An ordered substitutional alloy with N occupying 1/16 of the Si sites in Si in Fd-3m (charge-neutral Si15N cell with R3m symmetry, under [111] uniaxial tensile stress, remaining stresses zero) was studied in r²SCAN (remark: run without spin, though a magnetic state lies lower at the highest stress; the cell distorts with no load, and only one orientation of that was followed), where its shortest Si–Si bond length at peak stress among bonds present in the unstrained crystal equals 2.26 Å, its max. Si-Si interatomic distance at max. stress (zero-strain neighbor list) equals 2.78 Å, its d_min(Si–N) at peak stress (neighbor pairs of the unstrained lattice) equals 1.85 Å and its maximum Si–N bond length at peak stress (bonds as defined in the unstrained crystal) equals 1.85 Å.